* non-crystalline In–Ga–Zn oxide with [In]:[Ga]:[Zn] = 2:1:3, O atom (bonded to 3 In and 1 Zn; 3.16 Å from the defect) at an O vacancy holding one H (charge +1; as H on metal; the missing O was bonded to 1 In and 2 Zn; nearest metals Zn at 2.0 Å, Zn at 2.2 Å, In at 2.5 Å, Zn at 3.0 Å and In at 3.1 Å): HSE06 on r²SCAN geometries (remark: such values missed their lab check; a learned potential made the glass) C_Q(¹⁷O) 4.72 MHz
* BAs (boron arsenide) (F-43m, #216), hexagonal stacking band of 4 layers on (111), both boundaries taken together: LDA on r²SCAN geometries (remark: not checked against measurements) planar fault energy 86.7 mJ/m²
* Al(111)/wz-AlN(0001)/Al(111) heterostructure under short-circuit conditions, 6 cation layers thick, fcc Al strained to match the film, abrupt interfaces, single domain: r²SCAN+rVV10 (remark: not checked against measurements; the film is so thin that its interfaces distort its middle; an electrode reconstructed) out-of-plane polarization P<sub>z</sub> of the film's central structure, evaluated at zero field with the nonpolar layered hexagonal phase as the reference 135.6 μC cm⁻², displacement field D in the middle of the film 135.9 μC cm⁻², out-of-plane strain ε<sub>zz</sub> in the middle of the film (vs. bulk at the same in-plane lattice constants) 0.1 %
* a-Si<sub>3</sub>N<sub>4</sub> with an areal density of 4.3 per nm² for NH<sub>2</sub> and 4.3 per nm² for NH, reaction N-H* + MoCl5 → N-MoCl4* + HCl at a full inhibitor layer of benzenethiol (bound by PhSH + NH2* → C6H5S* + NH3; 3.4 per nm²), surface cell area 1.16 nm²: r²SCAN+rVV10 (remark: one patch of a glass that a learned potential made; the slab has a lower form) d<sub>TS</sub>(Mo–N), reacting atoms 2.13 Å, d<sub>TS</sub>(N–H), reacting atoms 1.44 Å, d<sub>TS</sub>(Mo–Cl), reacting atoms 3.74 Å, d<sub>TS</sub>(H–Cl), reacting atoms 1.47 Å